amorphous SiO2 with 4.1 OH per nm², reaction [C4H7O2]* + HfCp(NMe2)3 → NMe2* + [C4H7O2]Hf(C5H5)(NMe2)2 (HfCp(NMe2)3 = (cyclopentadienyl)tris(dimethylamido)hafnium) at a full inhibitor layer of butanoic acid (bound by nPrCOOH + OH* → C4H7O2* + H2O; 3.4 per nm²), 1.45 nm² cell, gas at 10 Pa by transition-state theory on HSE06-D3(BJ)//r2SCAN+rVV10 (remark: not checked against measurements; from a constrained structure, not a true saddle; one patch of a glass that a learned potential made; the slab has a lower form; with estimated vibrations) => log10 of the forward rate constant from the adsorbed state (s⁻¹) at 250 °C -13.5
a-Si3N4 with 4.3 NH2/nm² and 4.3 NH/nm², reaction [C5H7O2]* + HfCpCl3 → Cl* + [C5H7O2]Hf(C5H5)Cl2 (HfCpCl3 = trichloro(cyclopentadienyl)hafnium) at a full inhibitor layer of acetylacetone (enol) (bound by Hacac + NH2* → C5H7O2* + NH3; 3.4 per nm²), less one molecule per cell,, 1.16 nm² surface unit cell, gas-phase pressure of 10 Pa by transition-state theory on ωB97M-V//r2SCAN+rVV10 (remark: not checked against measurements; its edge-sharing tetrahedra may be unusually reactive; one patch of a glass that a learned potential made; the slab has a lower form; with estimated vibrations) => log10 of the forward rate constant from the adsorbed state (s⁻¹) at 250 °C -8.7